Simulation summary

HSE06 hybrid DFT predicts that a Si atom (bonded to 3 C at 1.86 to 1.99 Å; 1.8 Å from the defect's centre; 2.4 Å into the 4H-SiC from the interface) at a C vacancy (charge 0; 3.8 Å into the 4H-SiC from the interface) in a stack of 4H-SiC(11-20)/SiO2 interface structure (remark: one small model of the interface) has a silicon partial atomic charge (IAO scheme, ground state) of 0.75 e.
HSE06 hybrid DFT gives a Si atom (bonded to 4 Si at 2.34 to 2.35 Å; 2.6 Å from the defect's centre; 1.3 Å into the Si from the interface) at interstitial H (charge -1; 3.0 Å into the Si from the interface) in a stack of SiO2 on Si(111) (remark: one small model of the interface) a silicon partial atomic charge (IAO scheme, ground state) of -0.10 e.
HSE06 hybrid DFT predicts that a Si atom (bonded to 4 O at 1.61 to 1.62 Å; 5.9 Å into the amorphous SiO2 from the interface) in a stack of SiO2 on Si0.75Ge0.25(001) biaxially strained to the Si lattice constant (remark: one small model of the interface; the alloy is an ordered stand-in) has a silicon partial atomic charge (IAO scheme, ground state) of 1.85 e.
HSE06 hybrid DFT gives a Si atom (bonded to 2 O at 1.63 to 1.65 Å and 2 Si at 2.33 to 2.44 Å; 0.4 Å into the Si from the Si/SiO2 interface at the channel's lower face) in a stack of La-doped HfO2/SiO2 on Si(001) (remark: one small model of the interface) a silicon partial atomic charge (IAO scheme, ground state) of 1.08 e.